Calculations on AlV3 (space group Pm-3n, No. 223) with TPSS yield a density of states within about 0.4 eV of the Fermi energy of 1.481 states/eV per atom.

Calculations on a neutral Rh-site vacancy (V(Rh)) in Al2GaCuRh2Hf3 (space group Cm, No. 8) (27-atom simulation cell) with HSE yield a density of states within about 0.4 eV of the Fermi energy of 0.236 states/eV per atom.